First-principles data

Task: estimate the detailed balance with unit sticking on rev-vdW-DF2 result for BH3 adsorbed on the Mo(110) surface (remark: this method missed its lab check on binding energies).
Answer: log10 k_des (s⁻¹) at 200 °C -14.5, log10 k_des (s⁻¹) at 300 °C -9.0 and log10 k_des (s⁻¹) at 400 °C -5.2